Computed values

Calculations on gaseous tBuNH2 (name: tert-butylamine) with binary-encounter-Bethe (BEB) theory on G0W0 levels//ωB97X-D3(BJ) (remark: not checked against measurements) yield a total cross section for ionization by electron impact at 70 eV of 14.5 Å², a total cross section for ionization by electron impact at 100 eV of 14.1 Å², a total cross section for ionization by electron impact at 200 eV of 11.2 Å², a total cross section for ionization by electron impact at 500 eV of 6.54 Å² and a total cross section for ionization by electron impact at 1000 eV of 3.95 Å².

Calculations on gaseous AsEt (name: ethylarsenic) with binary-encounter-Bethe (BEB) theory on G0W0 levels//ωB97X-D3(BJ) (remark: not checked against measurements) yield a total cross section for ionization by electron impact at 70 eV of 10.4 Å², a total cross section for ionization by electron impact at 100 eV of 9.79 Å², a total cross section for ionization by electron impact at 200 eV of 7.38 Å², a total cross section for ionization by electron impact at 500 eV of 4.16 Å² and a total cross section for ionization by electron impact at 1000 eV of 2.48 Å².

With binary-encounter-Bethe (BEB) theory on G0W0 levels//ωB97X-D3(BJ), we obtain for gaseous S(OtBu)2 (name: bis(tert-butoxo)sulfur) (remark: not checked against measurements) a total cross section for ionization by electron impact at 70 eV of 30.3 Å², a total cross section for ionization by electron impact at 100 eV of 29.6 Å², a total cross section for ionization by electron impact at 200 eV of 23.6 Å², a total cross section for ionization by electron impact at 500 eV of 13.9 Å² and a total cross section for ionization by electron impact at 1000 eV of 8.40 Å².

With binary-encounter-Bethe (BEB) theory on G0W0 levels//ωB97X-D3(BJ), we obtain for gaseous InMeI2 (name: diiodo(methyl)indium) (remark: not checked against measurements) a total cross section for ionization by electron impact at 70 eV of 18.3 Å², a total cross section for ionization by electron impact at 100 eV of 17.0 Å², a total cross section for ionization by electron impact at 200 eV of 12.9 Å², a total cross section for ionization by electron impact at 500 eV of 7.38 Å² and a total cross section for ionization by electron impact at 1000 eV of 4.44 Å².

Calculations on gaseous Hf(OMe)4(OH2) (name: aquatetramethoxohafnium) with binary-encounter-Bethe (BEB) theory on G0W0 levels//ωB97X-D3(BJ) (remark: not checked against measurements) yield a total cross section for ionization by electron impact at 70 eV of 26.7 Å², a total cross section for ionization by electron impact at 100 eV of 26.7 Å², a total cross section for ionization by electron impact at 200 eV of 21.9 Å², a total cross section for ionization by electron impact at 500 eV of 13.2 Å² and a total cross section for ionization by electron impact at 1000 eV of 8.12 Å².

Calculations on gaseous HfCp2H2 (name: bis(cyclopentadienyl)dihydridohafnium) with binary-encounter-Bethe (BEB) theory on G0W0 levels//ωB97X-D3(BJ) (remark: not checked against measurements) yield a total cross section for ionization by electron impact at 70 eV of 29.8 Å², a total cross section for ionization by electron impact at 100 eV of 28.6 Å², a total cross section for ionization by electron impact at 200 eV of 22.3 Å², a total cross section for ionization by electron impact at 500 eV of 12.9 Å² and a total cross section for ionization by electron impact at 1000 eV of 7.79 Å².

Calculations on gaseous Hf(NMe2)3(O2CH) (name: tris(dimethylamido)(formato)hafnium) with binary-encounter-Bethe (BEB) theory on G0W0 levels//ωB97X-D3(BJ) (remark: not checked against measurements) yield a total cross section for ionization by electron impact at 70 eV of 36.2 Å², a total cross section for ionization by electron impact at 100 eV of 35.4 Å², a total cross section for ionization by electron impact at 200 eV of 28.4 Å², a total cross section for ionization by electron impact at 500 eV of 16.8 Å² and a total cross section for ionization by electron impact at 1000 eV of 10.2 Å².

With binary-encounter-Bethe (BEB) theory on G0W0 levels//ωB97X-D3(BJ), we obtain for gaseous SbH2(SiH3) (name: dihydrido(silyl)antimony) (remark: not checked against measurements) a total cross section for ionization by electron impact at 70 eV of 10.5 Å², a total cross section for ionization by electron impact at 100 eV of 9.55 Å², a total cross section for ionization by electron impact at 200 eV of 6.85 Å², a total cross section for ionization by electron impact at 500 eV of 3.71 Å² and a total cross section for ionization by electron impact at 1000 eV of 2.18 Å².

With binary-encounter-Bethe (BEB) theory on G0W0 levels//ωB97X-D3(BJ), we obtain for gaseous SnH2(OMe) (name: dihydrido(methoxo)tin) (remark: not checked against measurements) a total cross section for ionization by electron impact at 70 eV of 9.93 Å², a total cross section for ionization by electron impact at 100 eV of 9.50 Å², a total cross section for ionization by electron impact at 200 eV of 7.38 Å², a total cross section for ionization by electron impact at 500 eV of 4.26 Å² and a total cross section for ionization by electron impact at 1000 eV of 2.57 Å².

Calculations on gaseous [InI3]2 (name: indium triiodide dimer) with binary-encounter-Bethe (BEB) theory on G0W0 levels//ωB97X-D3(BJ) (remark: not checked against measurements) yield a total cross section for ionization by electron impact at 70 eV of 39.4 Å², a total cross section for ionization by electron impact at 100 eV of 36.3 Å², a total cross section for ionization by electron impact at 200 eV of 27.0 Å², a total cross section for ionization by electron impact at 500 eV of 15.3 Å² and a total cross section for ionization by electron impact at 1000 eV of 9.15 Å².

Calculations on gaseous GeMe3(dmae) (name: (2-dimethylaminoethoxy)trimethylgermane) with binary-encounter-Bethe (BEB) theory on G0W0 levels//ωB97X-D3(BJ) (remark: not checked against measurements) yield a total cross section for ionization by electron impact at 70 eV of 29.4 Å², a total cross section for ionization by electron impact at 100 eV of 28.5 Å², a total cross section for ionization by electron impact at 200 eV of 22.5 Å², a total cross section for ionization by electron impact at 500 eV of 13.1 Å² and a total cross section for ionization by electron impact at 1000 eV of 7.92 Å².

Calculations on gaseous IrCl(PF3) (name: chloro(trifluorophosphine)iridium) with binary-encounter-Bethe (BEB) theory on G0W0 levels//ωB97X-D3(BJ) (remark: not checked against measurements) yield a total cross section for ionization by electron impact at 70 eV of 15.4 Å², a total cross section for ionization by electron impact at 100 eV of 15.4 Å², a total cross section for ionization by electron impact at 200 eV of 12.9 Å², a total cross section for ionization by electron impact at 500 eV of 7.93 Å² and a total cross section for ionization by electron impact at 1000 eV of 4.90 Å².